First-principles data

According to PBEsol ΔSCF on r²SCAN+rVV10 geometries, a C atom (in C6H16HfN2; bonded to 3 H and C; one of 2 alike) of the adsorbed product of the step O-H* + O-Hf(NEtMe)3* → (O)2Hf(NEtMe)2* + HNEtMe (earlier: Hf(NEtMe)4 binds at O-H and loses NEtMe as HNEtMe) on hydroxylated monoclinic ZrO2(-111) surface (4.5 bridging OH/nm²) (adsorption density 0.75 nm⁻²) (remark: its lab check passed, but had no case like this; the product may have lower forms) has a binding energy E_b of the carbon 1s level with respect to the vacuum level of the surface without adsorbates (calibrated to one measured line) of 289.55 eV.
According to optB88-vdW//rev-vdW-DF2, the splitting of surface-bound SiH3Cl into adsorbed SiH3 and one chlorine adatom on the silicon-terminated (10-12) face of TaSi2 precovered with 7.9 bromine atoms per square nanometer (cell cross-section 1.53 nm^2) (remark: the same calculation in rev-vdW-DF2 missed its lab check on clean surfaces' barriers; the layer has a lower arrangement that the search missed; the surface itself rearranges; the layer rearranges into a higher form than its reference, and a lower one may exist; may include a further rebuilding of the surface; it binds differently on the clean surface) has a ΔE_TS relative to the clean surface (gas-phase reference for both) of 2.26 eV.
At the r²SCAN level, C on O's site next to interstitial H in α-Al2O3 [R-3c] (net spin 1 μB at charge -2 and 0 μB at charge -3) (remark: one charge is never the lowest (negative U); the pair isn't bound at some charges; such values missed their lab check) shows an E_rel (q = -2, from the q = -3 geometry) of 2.07 eV, a S_HR in charge state -2, from the geometry of charge state -3 of 37, an energy of the effective phonon mode at charge -2, 1D configuration coordinate for the -2/-3 transition of 51 meV, an E_rel (q = -3, from the q = -2 geometry) of 2.38 eV, a S_HR in charge state -3, from the geometry of charge state -2 of 42 and an energy of the effective phonon mode at charge -3, 1D configuration coordinate for the -2/-3 transition of 51 meV.
According to LAK ΔSCF on r²SCAN geometries, a metal with a share of the trapped electrons at an O vacancy holding one H (charge -1; with two electrons trapped on metals) in amorphous In-Ga-Zn oxide (In:Ga:Zn = 10:1:1) (remark: not checked against measurements; a learned potential made the glass; most sites may ionize in a larger cell; some sites aren't minima in HSE06; some sites include a lasting rearrangement of the glass; most sites are probably less stable than at charge +1) has a 1-standard-deviation spread of the Ga 2p XPS chemical shift over the 7 sites at which that atom is gallium of 0.23 eV and a 1-standard-deviation spread of the In 3d XPS chemical shift over the 33 sites at which that atom is indium of 0.25 eV.
At the HSE06 (partly with r²SCAN force constants) + T-matrix and Boltzmann transport level, the point defect Ca_C in carbon [Fd-3m] (q = +2, 2 unpaired spins, without phonon-carrier scattering) (remark: the same calculation in r2SCAN missed its lab check on dopants that give free carriers; leaves out scattering by the defect's spin or reorientation; may not be converged in the phonon mesh; rough, as its spin state depends on the k-points) shows a defect concentration for a 10% reduction in lattice thermal conductivity at 300 K of 1.2e+18 cm⁻³ and a defect concentration for a 50% reduction in lattice thermal conductivity at 300 K of 1.7e+19 cm⁻³.
At the ωB97M-V//ωB97X-D3(BJ) level, the gas-phase ligand exchange ScH2Cl + SiH4 → ScH3 + SiH3Cl (remark: not checked against measurements) shows a ΔH_r(T = 298 K) of 141.0 kJ/mol, a molar Gibbs energy change on reaction at 100 °C and a pressure of 1 bar of 141.4 kJ/mol, a molar Gibbs energy change on reaction at 200 °C and a pressure of 1 bar of 141.4 kJ/mol, a molar Gibbs energy change on reaction at 300 °C and a pressure of 1 bar of 141.4 kJ/mol and a molar Gibbs energy change on reaction at 400 °C and a pressure of 1 bar of 141.3 kJ/mol.
At the HSE level, the (Si_Hf–Vac_O) defect complex in polar orthorhombic hafnium oxide [Pca21] (charge -1, spin 1/2, on the O site with 3 Hf at a mean 2.10 Å, about C1 symmetry, nucleus: O with 1 Si at 1.74 Å and 2 Hf at 2.07 to 2.20 Å, 1.74 Å from the atom with the most spin) (remark: the electron may be partly the host's own) shows an a_iso(¹⁷O) of -6.75 MHz, an axial component of the ¹⁷O hyperfine tensor, (A∥ − A_iso)/2 of -4.39 MHz, a quadrupolar coupling constant χ of oxygen-17 of -3.60 MHz, an EFG asymmetry (V_xx − V_yy)/V_zz of 0.86, a spin-up minus spin-down electron count in the atom's Voronoi cell of 0.040 electrons and a s contribution to the site's PAW-sphere spin magnetisation of 0.001 electrons.
According to r²SCAN+rVV10, interstitial Ag in Al4Sb3As [P-43m] (an ordered alloy) has a net atomic charge of Ag from Bader analysis, defect charge state +1 of -0.04 e.
According to PBEsol on HSE06 geometries, Li on Al's site next to Y on Al's site in wurtzite AlN [P63mc] (charge -1, spin 1/2, about Cs symmetry, nucleus: Al with 4 N at 1.84 to 1.91 Å, 4.67 Å from the atom with the most spin, mean of 2 alike) has an aluminum-27 nuclear quadrupole coupling eQV_zz/h of -3.37 MHz and a spin-up minus spin-down electron count in the atom's Voronoi cell of 0.005 electrons.
According to r²SCAN, an ordered alloy with Li on 1 of 16 W sites in W [Im-3m] (neutral W15Li cell of symmetry Pm-3m, in tension along [100], other stresses relaxed) has a volumetric strain at a tensile strain of 15% of 4.9 % and a volumetric strain at a tensile strain of 17.5% of 5.0 %.
At the rev-vdW-DF2 level, monolayer ZrSSe on monolayer GaSe, S-Zr-Se from the bottom, in AbbA AcB stacking (stacking sequence read from the bottom up, capital letters denote anions, lattice-matched by strain) (remark: not checked against measurements) shows an electrostatic potential of the top vacuum region relative to the bottom one of -203.3 mV.
At the RPBE on r²SCAN geometries level, the point defect K_Al in AlSc [Pm-3m] (chemical-potential range limited by precipitation of the pure elements or by vacancies forming spontaneously, without other compounds as competing phases) (remark: not checked against measurements) shows a solution energy of K under Sc-rich conditions, relative to bulk K of 3.50 eV and a solution energy of K under Al-rich conditions, relative to bulk K of 4.36 eV.